zirconium aluminum carbide (Zr3AlC) [Cmcm], Na dopant on a Zr site (Na_Zr) (15-fold site), 1 in 18 by HSE06 hybrid DFT -> density of states within about 0.4 eV of the Fermi level 0.467 states/eV per atom
Cs2UBr6 [Fm-3m], (111) surface, 19.1 Å film by r2SCAN meta-GGA (remark: doubtful: the run may have ended in a false, metastable or unconverged electronic or spin state) -> largest spin moment on one atom 0.040 μB
Ru-Al compound RuAl8 [I4/mmm] by r2SCAN+SOC -> energy of formation -0.18 eV/atom
Ta-Nb-Mo compound TaNb2Mo3 [Amm2], (110) facet, 7.8 Å film by HSE06 hybrid DFT -> work function 3.83 eV
gallium bismuth oxide (GaBiO4) [Cmmm], N dopant on an O site (N_O) (next to 1 Bi and 2 Ga), 1 in 16 by HSE06 hybrid DFT -> calculated widest gap near the Fermi level 0.585 eV, calculated gap between filled and empty levels 0.585 eV, net spin moment of the cell 1 μB, largest spin moment on one atom 0.658 μB
molybdenum tungsten oxide (Mo3WO12) [Cm] by r2SCAN+rVV10 (remark: doubtful) -> mean electron mass 0.92 m_e
copper iodide (Cu2I3) [Cc], Zn dopant on a Cu site (Zn_Cu) (site 2 of 2), 1 in 12 by r2SCAN+SOC (remark: doubtful: it includes the strain energy of another functional's geometry) -> substitution energy -1.25 eV
Ti-Cu-Al compound Ti3Cu4Al2 [P-3m1], Ga dopant on an Al site (Ga_Al), 1 in 8 by DFT (PBEsol) -> substitution energy 0.11 eV
cadmium mercury zinc selenide (Cd2Hg2ZnSe5) [I-4m2], (100) facet, 4.2 Å film by DFT (PBEsol) -> surface energy 0.24 J/m2
CaPdAg [Imma] by HSE06 hybrid DFT -> elastic Debye temperature 254.0 K
Mn3Fe2Co3 [Pmm2] by MACE-MPA-0 (machine-learned potential) -> shear modulus (Hill average) 84.04 GPa, Young's modulus (Hill average) 212.8 GPa, highest zone-centre vibration of the computed cell 224.2 cm⁻¹, energy of mixing from Mn3Fe5 and Mn3Co5 in the Pmm2 structure -8.095 meV/atom, Poisson's ratio (Hill average) 0.266, longitudinal speed of sound in a polycrystal 5.495 km/s
copper iron aluminum oxide (Cu2FeAlO4) [P-3m1], (11-20) facet, 5.6 Å film by r2SCAN meta-GGA -> net moment 0.62 μB/atom
Sc-Cu-Al compound Sc3Cu2Al [P4/mmm], (101) facet, 12.3 Å film by r2SCAN meta-GGA -> work function 3.58 eV
Mg-Y-Ag compound MgY3Ag4 [P4/mmm], In dopant on an Ag site (In_Ag), 1 in 16 by MS-PBEl -> density of states within about 0.4 eV of the Fermi level 0.660 states/eV per atom
ScTi15In4C8P4 [P3m1] by HISS -> density of states within about 0.4 eV of the Fermi level 0.344 states/eV per atom
MgCu2GeSe4 [I-42m], (100) facet, 14.3 Å film by HISS -> calculated band gap 1.69 eV
LaYRuPd [F-43m], (110) surface, 7.4 Å film by vdW-DF3-opt1 -> work function 3.53 eV
SnTiNb2S8, neutral S vacancy (site 6 of 8) in a sheet, 36-atom cell by r2SCAN meta-GGA -> height between the outermost atoms 3.256 Å, mean outward shift of the defect site's first shell of neighbours 0.283 Å, largest shift of a host atom 0.403 Å
NaCd4As3 [R-3m], (11-20) surface, 8.9 Å film by r2SCAN meta-GGA -> ionization energy 4.58 eV
Rh-Ag-Cu compound Rh2AgCu3 [P4/mmm] by r2SCAN meta-GGA -> lattice constant a 2.726 Å, lattice constant c 10.76 Å, density 10.47 g/cm³, mean distance to the nearest neighbour 2.613 Å, mean distance from Rh to its 12 nearest neighbours 2.637 Å
ScTi4Ir5 [P4/mmm] by PET-OMAD-S (machine-learned potential) (remark: without LO-TO splitting) -> top optical phonon 315 cm-1
NaLi2Ba3SbBi2 [Amm2] by WC -> energy of formation -0.93 eV/atom
Zr-Co-Ni compound Zr4CoNi [Cmme] by EAM (force field) -> volume 18.0 Å³/atom
SnAt2 [P63mc], two-dimensional crystal, 2 layers by HSE06 hybrid DFT -> mean electron mass 0.18 m_e
Pt-Ag-Cu-Al compound PtAgCuAl3 [Pmm2], neutral Pt-on-Ag antisite (Pt_Ag), 24-atom cell by r2SCAN+SOC -> density of states within about 0.4 eV of the Fermi level 0.379 states/eV per atom
MnSnSe4 [P2/m] by HSE06 hybrid DFT -> calculated band gap 0.00 eV
Ca-Sc-Ti-Pt compound CaScTiPt2 [I-4m2], (100) facet, 6.6 Å film by HISS -> calculated band gap 0.00 eV
BaPdGe [P213], (001) surface, 10.1 Å film by r2SCAN+D3(BJ) -> work function 3.00 eV
In6TeO12 [R-3] by TASK -> median energy of the optical transitions 10.51 eV
tetragonal PbTiO3, vanadium dopant on a Ti site, 8.33% V by LDA+U -> net spin moment of the cell 1 μB, largest spin moment on one atom 0.975 μB
Ti-Pt-Zn compound Ti2Pt3Zn [C2/m], (100) facet, 8.2 Å film by WC (remark: doubtful: it includes the strain energy of another functional's geometry) -> surface energy 2.03 J/m2
Sc5GeS5 [C2/m], Cl dopant on a S site (Cl_S) (site 2 of 3), 1 in 20 by HSE06 hybrid DFT -> substitution energy 0.91 eV